Hg$_5$Se$_4$Te (I$\bar{4}$m2) | PBEsol | lattice constant a: 4.413 Å | lattice constant c: 30.74 Å | density: 8.022 g/cm³ | mean distance to the nearest neighbour: 2.677 Å | shortest distance from Te to its first shell of neighbours: 2.789 Å | longest distance from Te to its first shell of neighbours: 2.789 Å
ScInGa$_2$O$_6$ (P3m1), (0001)-plane biaxial strain: +0.5% | PBEsol | lattice constant a: 3.331 Å | lattice constant c: 12.11 Å | density: 5.638 g/cm³ | mean distance to the nearest neighbour: 2.018 Å | shortest distance from Sc to its first shell of neighbours: 1.923 Å | longest distance from Sc to its first shell of neighbours: 2.130 Å
Ru$_7$Co (Pmmm) | PBE | lattice constant a: 2.683 Å | lattice constant b: 3.768 Å | lattice constant c: 10.66 Å | density: 11.81 g/cm³ | mean distance to the nearest neighbour: 2.617 Å | shortest distance from Co to its first shell of neighbours: 2.599 Å
Sr$_4$RuMnO$_8$ (Cmmm) | PBE+U | lattice constant a: 5.636 Å | lattice constant b: 12.48 Å | lattice constant c: 5.635 Å
Mn$_2$HgCd (Fm$\bar{3}$m) | PBE | lattice constant a: 6.586 Å | density: 9.830 g/cm³ | mean distance to the nearest neighbour: 2.852 Å | shortest distance from Mn to its first shell of neighbours: 2.852 Å | longest distance from Mn to its first shell of neighbours: 2.852 Å
2H-SnS2 (P-3m1) | PBE+D3(BJ) | lattice constant a: 3.665 Å | lattice constant c: 5.802 Å | density: 4.498 g/cm³ | mean distance to the nearest neighbour: 2.580 Å [experiment: a = 3.649, c = 5.902 Å (single crystal, grown by chlorine vapor transport, 730-680 C, X-ray diffraction), density = 4.5 g/cm³ (berndtite, synthetic)]
VW (Cmmm), (001)-plane biaxial strain: -2% | PBEsol | lattice constant a: 3.008 Å | lattice constant b: 4.317 Å | lattice constant c: 4.354 Å | density: 13.79 g/cm³ | mean distance to the nearest neighbour: 2.631 Å | shortest distance from W to its first shell of neighbours: 2.631 Å
TiRu$_2$IrO$_8$ (P2/m), +0.8% strain applied along the [100] axis | PBE | lattice constant a: 4.594 Å | lattice constant b: 3.109 Å | lattice constant c: 9.075 Å | density: 7.305 g/cm³ | mean distance to the nearest neighbour: 1.978 Å | shortest distance from Ru to its first shell of neighbours: 1.963 Å
ZrNiGe$_2$ (Pmn2$_1$), (010)-plane biaxial strain: -1% | PBEsol | lattice constant a: 3.866 Å | lattice constant b: 6.020 Å | lattice constant c: 5.375 Å | density: 7.837 g/cm³ | mean distance to the nearest neighbour: 2.464 Å | shortest distance from Zr to its first shell of neighbours: 2.672 Å
Sb$_2$Te$_3$ (Pnma), -1.2% strain applied along the [001] axis | PBE+D3(BJ) | lattice constant a: 12.57 Å | lattice constant b: 4.232 Å | lattice constant c: 11.87 Å | density: 6.586 g/cm³ | mean distance to the nearest neighbour: 2.913 Å | shortest distance from Te to its first shell of neighbours: 2.858 Å [experiment: unstrained Sb2Te3 (tetradymite, R-3m): density = 6.44 g/cm³]
Na (P6$_3$/mmc) | PBEsol (remark: doubtful: the k-mesh, or the interpolation on it, may be too coarse) | lattice constant a: 3.685 Å | lattice constant c: 6.190 Å | mean distance to the nearest neighbour: 3.685 Å [experiment: a = 3.767, c = 6.154 Å (α)]
Li$_4$AgInSn$_2$ (R$\bar{3}$m), +1.5% strain applied along the [11$\bar{2}$0] axis | PBE | lattice constant a: 4.715 Å | lattice constant c: 23.14 Å | density: 5.398 g/cm³ | mean distance to the nearest neighbour: 2.829 Å | shortest distance from Ag to its first shell of neighbours: 2.833 Å | longest distance from Ag to its first shell of neighbours: 2.891 Å
AlVAs$_2$I$_2$ (Amm2), -1.5% strain applied along the [100] axis | PBE+D3(BJ) | lattice constant a: 12.01 Å | lattice constant b: 3.840 Å | lattice constant c: 6.441 Å | density: 5.386 g/cm³ | mean distance to the nearest neighbour: 2.672 Å | shortest distance from Al to its first shell of neighbours: 2.547 Å
Al$_2$InGaO$_6$ (R3) | PBE | lattice constant a: 5.069 Å | lattice constant c: 13.49 Å | density: 5.549 g/cm³ | mean distance to the nearest neighbour: 1.926 Å
hcp Co, +1% strain applied along the [0001] axis | PBEsol | lattice constant a: 2.448 Å | lattice constant c: 4.002 Å | density: 9.421 g/cm³ | mean distance to the nearest neighbour: 2.448 Å | shortest distance from Co to its first shell of neighbours: 2.448 Å | longest distance from Co to its first shell of neighbours: 2.450 Å [experiment: unstrained Co (hcp, P63/mmc): a = 2.507, c = 4.069 Å (298 K), density = 8.862 g/cm³]
HfWN2 (P-3m1) | PBEsol | lattice constant a: 2.909 Å | lattice constant c: 5.835 Å | density: 15.16 g/cm³ | mean distance to the nearest neighbour: 2.208 Å | shortest distance from W to its first shell of neighbours: 2.191 Å | longest distance from W to its first shell of neighbours: 2.191 Å
WTi$_3$Si$_2$Ge$_2$ (Pm) | PBEsol | lattice constant a: 4.904 Å | lattice constant b: 2.996 Å | lattice constant c: 8.188 Å | density: 7.301 g/cm³ | mean distance to the nearest neighbour: 2.618 Å | β of the conventional cell: 90.00 °
W$_5$GeSi$_2$ (Ima2), (100)-plane biaxial strain: +2.4% | PBEsol | lattice constant a: 4.859 Å | lattice constant b: 9.891 Å | lattice constant c: 9.903 Å | density: 14.62 g/cm³ | mean distance to the nearest neighbour: 2.544 Å | shortest distance from W to its first shell of neighbours: 2.430 Å
LuNbO$_4$ (P$\bar{4}$m2), external pressure of 12 GPa | r2SCAN | lattice constant a: 3.501 Å | lattice constant c: 5.192 Å | density: 8.660 g/cm³ | mean distance to the nearest neighbour: 2.062 Å | shortest distance from Nb to its first shell of neighbours: 2.001 Å | longest distance from Nb to its first shell of neighbours: 2.001 Å
high-temperature clinoenstatite (MgSiO3) (C2/c) | PBEsol | lattice constant a: 10.09 Å | lattice constant b: 8.729 Å | lattice constant c: 5.321 Å | density: 3.080 g/cm³ | mean distance to the nearest neighbour: 1.703 Å | β of the conventional cell: 112.5 ° [experiment: MgSiO3 (phase not stated): density = 3.16 g/cm³]
InS (P$\bar{6}$m2), (0001)-plane biaxial strain: -1.5% | PBE+D3(BJ) | lattice constant a: 3.813 Å | lattice constant c: 16.18 Å | density: 4.790 g/cm³ | mean distance to the nearest neighbour: 2.515 Å | shortest distance from In to its first shell of neighbours: 2.515 Å | longest distance from In to its first shell of neighbours: 2.782 Å [experiment: unstrained InS (Pnnm): density = 5.18 g/cm³]
AgCuSn (I4mm), at 8 GPa | r2SCAN | lattice constant a: 3.450 Å | lattice constant c: 8.316 Å | density: 9.732 g/cm³ | mean distance to the nearest neighbour: 2.719 Å | shortest distance from Sn to its first shell of neighbours: 2.693 Å | longest distance from Sn to its first shell of neighbours: 2.846 Å
La2LuFeO6 (P4/mmm), at 5 GPa | PBEsol | lattice constant a: 4.032 Å | lattice constant c: 7.732 Å | density: 7.989 g/cm³ | mean distance to the nearest neighbour: 2.083 Å | mean distance from the Lu site to its 6 nearest neighbours: 2.038 Å
HfTi$_4$N$_5$ (Immm), external pressure of 2 GPa | PBE | lattice constant a: 3.046 Å | lattice constant b: 4.311 Å | lattice constant c: 15.23 Å | density: 7.304 g/cm³ | mean distance to the nearest neighbour: 2.127 Å | shortest distance from Hf to its first shell of neighbours: 2.156 Å